First-principles data

H_O (one H on an O site) in amorphous InGaZnO4, average of 3 sites, each surrounded by 1 Ga + 2 Zn
functional: HSE06
remark: a learned potential made the glass; not checked against measurements
reaction energy of H2 gas with the vacancy to fill it, per H atom, charge 0 empty and +1 filled, Fermi level at the conduction band edge (CBM), negative if favorable: -0.77 eV
reaction energy of H2 gas with the vacancy to fill it, per H atom, charge +2 empty and +1 filled, Fermi level at the conduction band edge (CBM), negative if favorable: -0.30 eV

a-In–Ga–Zn–O with cation ratio In:Ga:Zn = 4:2:3, hydroxyl's O at interstitial H (charge +1)
functional: LAK on r2SCAN geometries
remark: such values missed their lab check; a learned potential made the glass; some sites aren't minima in HSE06; some sites include a lasting rearrangement of the glass
¹⁷O NMR quadrupolar coupling magnitude abs(C_Q), averaged over the 6 sites with 1 O–In and 2 O–Zn bonds each: 5.78 MHz

single Cu adatom on the Ta(110) surface alloy with 25 at.% In in the outermost layer
functional: transition-state theory on RPBE with r2SCAN+rVV10's prefactor
remark: not checked against measurements; the added element's arrangement is assumed
single-path hopping rate in the most favourable direction at 25 °C: 3.5 s⁻¹
single-path hopping rate in the most favourable direction at 100 °C: 820 s⁻¹
single-path hopping rate in the most favourable direction at 250 °C: 420000 s⁻¹
single-path hopping rate in the most favourable direction at 400 °C: 1.3e+07 s⁻¹

aminated monoclinic HfO2(001), with 3.8 bridging NH2 and 3.8 bridging OH per nm², reaction N-H* + MoO2Cl2 → N-MoO2Cl* + HCl (first ligand exchange), 1.06 nm² slab cell
functional: transition-state theory on ωB97M-V//r2SCAN+rVV10
remark: r2SCAN+rVV10 missed its lab check on barriers; a higher saddle may lie on the way; a lower path may exist; the products lie above the transition state
log k (base 10, s⁻¹) referenced to the adsorbed state, T = 100 °C: -7.9
log k (base 10, s⁻¹) referenced to the adsorbed state, T = 200 °C: -3.4
log k (base 10, s⁻¹) referenced to the adsorbed state, T = 300 °C: -0.4
log k (base 10, s⁻¹) referenced to the adsorbed state, T = 400 °C: 1.7